The (001) surface of Sc4TeS2 (space group Cmcm) was studied in DFT-PBEsol, where its work function equals 3.41 eV.

Within DFT (r2SCAN), the (0001) surface of ZrTc2 (space group P63/mmc) is found to have a work function of 3.02 eV.

Within DFT (LDA), the (061) AgCu2La2 surface (space group No. 65) is found to have a work function of 3.35 eV.

Within DFT (r2SCAN), the (130) surface of Pd4AlSi (space group Pmc21) is found to have a work function of 4.79 eV.

Within DFT (r2SCAN), the (010) TiZrN surface (space group No. 59) is found to have a work function of 3.15 eV.

Within r2SCAN+rVV10, the (102) Mn2ErGe2 surface (space group No. 139) is found to have a work function of 3.90 eV.

Within DFT (r2SCAN), the (101) CoZrPa surface (space group No. 127) (nonmagnetic calculation) is found to have a work function of 3.58 eV.

the (100) Ti5N2 surface (space group No. 15) was studied in r2SCAN+rVV10, where its work function equals 3.97 eV.

the (103) Al3Co4Fe surface (space group No. 123) was studied in DFT (r2SCAN), where its work function equals 4.52 eV.

the (010) TaTe5 surface (space group No. 63) was studied in vdW-DF3-opt2, where its work function equals 4.42 eV.

the (01-13) Ni8Co surface (space group No. 164) was studied in DFT (r2SCAN), where its work function equals 4.90 eV.

the (411) Pt4Rh4V surface (space group No. 139) was studied in DFT (r2SCAN), where its work function equals 5.04 eV.

Within DFT-PBEsol, the (0001) surface of Bi6SbO12 (space group R-3) is found to have a work function of 5.61 eV.

The (310) surface of Y3SnC (space group Pm-3m) was studied in DFT (r2SCAN), where its work function equals 2.91 eV.

Within DFT (r2SCAN), the (40-1) surface of V8NH2 (space group C2/m) is found to have a work function of 3.76 eV.

the (210) AlMgSi surface (space group No. 62) was studied in DFT (r2SCAN), where its work function equals 4.15 eV.

the (111) AlPt4Fe3 surface (space group No. 47) was studied in DFT (r2SCAN), where its work function equals 4.67 eV.

the (331) L21 InAu2Pr surface was studied in DFT-PBEsol, where its work function equals 3.71 eV.

Within DFT (r2SCAN), the (100) surface of Cu5Au4 (space group I4/mmm) is found to have a work function of 4.72 eV.

Within DFT (r2SCAN), the (010) AlTb surface (space group No. 63) is found to have a work function of 2.66 eV.

the (113) Ga3CuHf3 surface (space group No. 12) was studied in DFT (r2SCAN), where its work function equals 4.55 eV.

The (02-21) surface of La2MgAl3 (space group R-3m) was studied in r2SCAN+rVV10, where its work function equals 3.22 eV.

Within DFT (r2SCAN), the (100) OsRe surface (space group No. 51) is found to have a work function of 4.99 eV.

Within r2SCAN+rVV10, the (001) Ba2LiNa6 surface (space group No. 12) is found to have a work function of 2.83 eV.